Q: What does HSE06 on r2SCAN geometries give for the 14 Zn atoms in amorphous indium gallium zinc oxide with an atomic ratio of In:Ga:Zn = 2:2:1 (no defects, quench #3) (remark: such values missed their lab check; a learned potential made the glass)?
A: The overall mean magnitude of the ⁶⁷Zn NMR quadrupolar coupling C_Q is 25.1 MHz, the average magnitude of C_Q(⁶⁷Zn) for the 8 Zn atoms bonded to 4 O is 22.7 MHz and the average magnitude of C_Q(⁶⁷Zn) for the 3 Zn atoms bonded to 5 O is 18.9 MHz.

Q: What does DFT-r2SCAN give for the 36 Zn atoms in amorphous In-Ga-Zn oxide (In:Ga:Zn = 5:1:6) (defect-free, quenched sample 2) (remark: such values missed their lab check; a learned potential made the glass)?
A: The overall mean magnitude of the ⁶⁷Zn NMR quadrupolar coupling C_Q is 20.6 MHz, the average magnitude of C_Q(⁶⁷Zn) for the 29 Zn atoms bonded to 4 O is 21.4 MHz and the average magnitude of C_Q(⁶⁷Zn) for the 7 Zn atoms bonded to 5 O is 17.0 MHz.

Q: What does HSE06 on r2SCAN geometries give for the 18 Zn atoms in amorphous indium gallium zinc oxide with an atomic ratio of In:Ga:Zn = 1:2:1 (no defects, quench #2) (remark: such values missed their lab check; a learned potential made the glass)?
A: The overall mean magnitude of the ⁶⁷Zn NMR quadrupolar coupling C_Q is 22.1 MHz, the average magnitude of C_Q(⁶⁷Zn) for the 11 Zn atoms bonded to 4 O is 20.4 MHz and the average magnitude of C_Q(⁶⁷Zn) for the 7 Zn atoms bonded to 5 O is 24.9 MHz.

Task: estimate the DFT-r2SCAN result for reduced-density amorphous InGaZnO4 (ρ = 4.75 g cm⁻³) (without defects) (remark: such values missed their lab check; a learned potential made the glass).
Answer: mean size of the quadrupole coupling C_Q of ⁶⁷Zn (highest of 8 quenched samples) 32.3 MHz, scatter (1σ) of the mean size of the quadrupole coupling C_Q of ⁶⁷Zn (over 8 quenched samples) 2.6 MHz, mean size of the quadrupole coupling C_Q of ⁷¹Ga (mean over 8 quenched samples) 17.5 MHz, mean size of the quadrupole coupling C_Q of ⁷¹Ga (lowest of 8 quenched samples) 16.2 MHz, mean size of the quadrupole coupling C_Q of ⁷¹Ga (highest of 8 quenched samples) 18.7 MHz and scatter (1σ) of the mean size of the quadrupole coupling C_Q of ⁷¹Ga (over 8 quenched samples) 0.9 MHz

Task: estimate the HSE06 on r2SCAN geometries result for the 12 Zn atoms in amorphous indium gallium zinc oxide with an atomic ratio of In:Ga:Zn = 1:4:1 (no defects, quench #2) (remark: such values missed their lab check; a learned potential made the glass).
Answer: overall mean magnitude of the ⁶⁷Zn NMR quadrupolar coupling C_Q 18.7 MHz, average magnitude of C_Q(⁶⁷Zn) for the 7 Zn atoms bonded to 4 O 22.1 MHz and average magnitude of C_Q(⁶⁷Zn) for the 5 Zn atoms bonded to 5 O 14.0 MHz

Q: What does LAK on r2SCAN geometries give for amorphous indium gallium zinc oxide with an atomic ratio of In:Ga:Zn = 2:1:2 (without defects) (remark: such values missed their lab check; a learned potential made the glass)?
A: The mean size of the quadrupole coupling C_Q of ⁶⁷Zn (highest of 4 quenched samples) is 24.4 MHz, the scatter (1σ) of the mean size of the quadrupole coupling C_Q of ⁶⁷Zn (over 4 quenched samples) is 1.9 MHz, the mean size of the quadrupole coupling C_Q of ⁷¹Ga (mean over 4 quenched samples) is 16.2 MHz, the mean size of the quadrupole coupling C_Q of ⁷¹Ga (lowest of 4 quenched samples) is 15.6 MHz, the mean size of the quadrupole coupling C_Q of ⁷¹Ga (highest of 4 quenched samples) is 17.3 MHz and the scatter (1σ) of the mean size of the quadrupole coupling C_Q of ⁷¹Ga (over 4 quenched samples) is 0.8 MHz.

Task: estimate the r2SCAN with semicore states result for the 14 Zn atoms in amorphous indium gallium zinc oxide with an atomic ratio of In:Ga:Zn = 3:1:1 (no defects, quench #4) (remark: such values missed their lab check; a learned potential made the glass).
Answer: overall mean magnitude of the ⁶⁷Zn NMR quadrupolar coupling C_Q 19.9 MHz, average magnitude of C_Q(⁶⁷Zn) for the 10 Zn atoms bonded to 4 O 20.8 MHz and average magnitude of C_Q(⁶⁷Zn) for the 4 Zn atoms bonded to 5 O 17.7 MHz

Q: What does LAK on r2SCAN geometries give for amorphous In-Ga-Zn oxide (In:Ga:Zn = 1:3:6) (defect-free) (remark: such values missed their lab check; a learned potential made the glass)?
A: The mean size of the quadrupole coupling C_Q of ⁶⁷Zn (highest of 4 quenched samples) is 25.0 MHz, the scatter (1σ) of the mean size of the quadrupole coupling C_Q of ⁶⁷Zn (over 4 quenched samples) is 1.2 MHz, the mean size of the quadrupole coupling C_Q of ⁷¹Ga (mean over 4 quenched samples) is 16.7 MHz, the mean size of the quadrupole coupling C_Q of ⁷¹Ga (lowest of 4 quenched samples) is 14.4 MHz, the mean size of the quadrupole coupling C_Q of ⁷¹Ga (highest of 4 quenched samples) is 19.0 MHz and the scatter (1σ) of the mean size of the quadrupole coupling C_Q of ⁷¹Ga (over 4 quenched samples) is 2.2 MHz.